CuSnON [Pmc21]; Boltzmann equation in the hybrid HSE06; share of the lattice thermal conductivity that is tunnelling between modes at 300 K by the Boltzmann equation in HSE06: 1.97 %; ratio of the best direction's lattice thermal conductivity to the worst's at 300 K by the Boltzmann equation in HSE06: 1.41; lattice thermal conductivity in its worst direction at 300 K by the Boltzmann equation in HSE06: 7.43 W/(m K); mean width of the phonons, as a share of their frequency, at 300 K by the Boltzmann equation in HSE06: 1.79 %; mean lattice thermal conductivity in HSE06 at 300 K: 9.5 W/(m K)
Cd3BeS4 (cadmium beryllium sulfide) [I-42m, #121]; Boltzmann equation in the hybrid HSE06; share of the lattice thermal conductivity that is tunnelling between modes at 300 K by the Boltzmann equation in HSE06: 1.21 %; ratio of the best direction's lattice thermal conductivity to the worst's at 300 K by the Boltzmann equation in HSE06: 1.09; lattice thermal conductivity in its worst direction at 300 K by the Boltzmann equation in HSE06: 7.02 W/(m K); mean width of the phonons, as a share of their frequency, at 300 K by the Boltzmann equation in HSE06: 1.23 %; mean lattice thermal conductivity in HSE06 at 300 K: 7.43 W/(m K)
β-MoSi2 [P6222]; Boltzmann equation in the hybrid HSE06; share of the lattice thermal conductivity that is tunnelling between modes at 300 K by the Boltzmann equation in HSE06: 1.37 %; ratio of the lattice thermal conductivity in HSE06 at 300 K in the best direction to that in the worst: 1.56; lattice thermal conductivity in HSE06 at 300 K in the worst direction: 16.3 W/(m K); mean width of the phonons, as a share of their frequency, in HSE06 at 300 K: 0.4 %; mean lattice thermal conductivity at 300 K by the Boltzmann equation in HSE06: 19.34 W/(m K) [expt.: MoSi2 (I4/mmm): thermal conductivity = 48.5 W/(m K) (293 K)]
CaBi4O9 (calcium bismuth oxide) [P2/c, #13]; Boltzmann equation in the hybrid HSE06; share of the lattice thermal conductivity that is tunnelling between modes at 300 K by the Boltzmann equation in HSE06: 32.31 %; ratio of the lattice thermal conductivity in HSE06 at 300 K in the best direction to that in the worst: 1.4; lattice thermal conductivity in HSE06 at 300 K in the worst direction: 1.28 W/(m K); mean width of the phonons, as a share of their frequency, in HSE06 at 300 K: 4.4 %; mean lattice thermal conductivity at 300 K by the Boltzmann equation in HSE06: 1.45 W/(m K)
ZnRaOSe [Cmcm, #63]; Boltzmann equation in the hybrid HSE06; share of the lattice thermal conductivity that is tunnelling between modes at 300 K by the Boltzmann equation in HSE06: 10.02 %; ratio of the best direction's lattice thermal conductivity to the worst's at 300 K by the Boltzmann equation in HSE06: 2.05; lattice thermal conductivity in HSE06 at 300 K in the worst direction: 1.27 W/(m K); mean width of the phonons, as a share of their frequency, at 300 K by the Boltzmann equation in HSE06: 4.15 %; mean lattice thermal conductivity at 300 K by the Boltzmann equation in HSE06: 1.91 W/(m K)
beta-gallium(III) oxide [C2/m, #12]; Boltzmann equation in the hybrid HSE06; share of the lattice thermal conductivity that is tunnelling between modes at 300 K by the Boltzmann equation in HSE06: 2.02 %; ratio of the best direction's lattice thermal conductivity to the worst's at 300 K by the Boltzmann equation in HSE06: 1.65; lattice thermal conductivity in its worst direction at 300 K by the Boltzmann equation in HSE06: 12.57 W/(m K); mean width of the phonons, as a share of their frequency, at 300 K by the Boltzmann equation in HSE06: 1.42 %; mean lattice thermal conductivity at 300 K by the Boltzmann equation in HSE06: 16.34 W/(m K); mean lattice thermal conductivity in HSE06 at 300 K in grains of 20 nm: 5.7 W/(m K) [expt.: thermal conductivity = 21 W/(m K) (β)]
AlBiTeO6 [P312, #149]; Boltzmann equation in the hybrid HSE06; share of the lattice thermal conductivity that is tunnelling between modes at 300 K by the Boltzmann equation in HSE06: 3.58 %; ratio of the best direction's lattice thermal conductivity to the worst's at 300 K by the Boltzmann equation in HSE06: 1.37; lattice thermal conductivity in its worst direction at 300 K by the Boltzmann equation in HSE06: 4.84 W/(m K); mean width of the phonons, as a share of their frequency, at 300 K by the Boltzmann equation in HSE06: 1.31 %; mean lattice thermal conductivity in HSE06 at 300 K: 6.02 W/(m K)
TlZnGaO4 (thallium zinc gallium oxide) [R3m, #160]; Boltzmann equation in the hybrid HSE06; share of the lattice thermal conductivity that is tunnelling between modes at 300 K by the Boltzmann equation in HSE06: 2.00 %; ratio of the best direction's lattice thermal conductivity to the worst's at 300 K by the Boltzmann equation in HSE06: 1.32; lattice thermal conductivity in its worst direction at 300 K by the Boltzmann equation in HSE06: 11.61 W/(m K); mean width of the phonons, as a share of their frequency, at 300 K by the Boltzmann equation in HSE06: 2.10 %; mean lattice thermal conductivity at 300 K by the Boltzmann equation in HSE06: 14.07 W/(m K); mean lattice thermal conductivity in HSE06 at 300 K in grains of 20 nm: 4.04 W/(m K)